At the PBEsol level, AlGa3N4 [Pm-3m, #221] (remark: doubtful) shows a static dielectric constant of 41.1.
At the LDA level, Si2CO6 [C2, #5] shows a static dielectric constant of 5.6.